B2BeC2 (Pmmn), temperature: 300; Boltzmann equation in the hybrid HSE06; average lattice thermal conductivity at 300 K from the Boltzmann transport equation (HSE06) 138.55 W/m-K; smallest eigenvalue of κ_lat (HSE06, phonon BTE, T = 300 K) 47.73 W/m-K; ratio of largest to smallest principal lattice thermal conductivity at 300 K from the phonon Boltzmann equation at the HSE06 level 3.88; mean ratio of phonon linewidth to phonon frequency at 300 K from the Boltzmann equation with HSE06 force constants 0.38 %; ratio of coherences' conductivity κC to total lattice thermal conductivity at 300 K (Boltzmann equation, HSE06) 0.42 %